Calculated properties

Task: estimate the HSE06 result for Ag2SbF8 in C2/m, monoclinic.
Answer: sizes of the largest moments within atomic spheres (Ag) 0.32 μB and sizes of the largest moments within atomic spheres (F) 0.16 μB

Q: What does r2SCAN+rVV10 give for RbMnZrSe3 in Cmcm, orthorhombic?
A: The magnetisation is 0.30 T and the spin polarisation at Fermi level is -100 %.